DFT results

At the one-shot HSE06 on r²SCAN+rVV10 orbitals and geometries level, a free-standing (100) film of 6 cation layers cut from polar orthorhombic (Pca21) ZrO2 (polar axis c, 1×2 cell, bare, doped with 2 Dy for Zr and 1 O vacancy per 51 Å² cell, dopants in the outermost cation layer) (remark: the same calculation in r2SCAN+rVV10 missed its lab check; the doped film is only metastable; the doped film is only metastable with the dopants in the middle; includes a rearrangement of a face with the dopants in the middle) shows a Dy segregation energy from the middle of the slab, negative values favourable of -0.343 eV per Dy. According to r²SCAN on r²SCAN+rVV10 geometries, an M-phase (P21/c) HfO2 (-111) film with 6 layers of metal ions and vacuum on both sides (2 Hf of the second cation layer replaced by Dy, with 1 O vacancy, per 44 Å² cell, no adsorbates) (remark: the same calculation in r2SCAN+rVV10 missed its lab check; includes a move of the O vacancy to the surface) has a Dy segregation energy from the middle of the slab, negative values favourable of -0.488 eV per Dy.